{"compound": "wurtzite gallium nitride", "space_group": "P63mc", "system": "S_N-Ca_Ga complex, charge 0, C3v symmetry, local vibrational mode: the highest of 2, 2-fold degenerate, in a phonon gap", "method": "DFT-r2SCAN", "remark": "its lab check passed, but had no case like this", "harmonic frequency shift Δω for ³⁴S relative to ³²S at the defect's sulfur site [1/cm]": -8.4}
{"compound": "GeH(GeH3)(SiH3)-GeH3 + H2O2 reaction in water (Ge-Ge bond oxidation, SiGe cluster model)", "system": "etchant conc. 1 M, single-step oxidation, 3 added explicit H₂O", "method": "LC-ωPBE-D3(BJ)/SMD//B3LYP-D4", "remark": "this method missed its lab check; the change with temperature is unreliable; ωB97M-V's barriers for Ge and SiGe are far above those from measured etch rates", "decadic logarithm of the Eyring–Polanyi rate per bond in s⁻¹ at 80 °C with etchant at 1 mol dm⁻³": -17.9}
{"compound": "non-crystalline Ga-Zn oxide of metal composition Ga:Zn = 5:1", "system": "O vacancy with two H 2.3 and 2.4 Å away (charge +1; as H2; the missing O was bonded to 3 Ga; the metals nearest to the vacant site are Ga at 1.7 Å, Ga at 2.6 Å, Ga at 2.8 Å, Ga at 2.9 Å and Ga at 3.4 Å)", "method": "LAK on r2SCAN geometries", "remark": "not checked against measurements; a learned potential made the glass; this form is never the stable one in HSE06", "square root of the second central moment of the full EPR spectrum due to In, Ga and H hyperfine interactions [mT]": 166.6, "overall ESR hyperfine broadening from In, Ga and H nuclei (standard deviation σ, single dominant nucleus excluded) [mT]": 4.2, "spin-density participation ratio normalised to a cell of about 170 atoms": 0.019}
{"compound": "non-crystalline Ga-Zn oxide of metal composition Ga:Zn = 2:1", "system": "O atom (bonded to 2 Ga and 1 Zn; to 3 Ga and 1 Zn without the defect; 2.90 Å from the defect) at an O vacancy (charge +2; the missing O was bonded to 3 Ga; nearest metals Ga at 2.7 Å, Ga at 2.7 Å, Ga at 3.3 Å, Zn at 3.3 Å and Ga at 3.3 Å)", "method": "LAK on r2SCAN geometries", "remark": "such values missed their lab check; a learned potential made the glass", "C_Q (e²qQ/h) of ¹⁷O [MHz]": -4.07}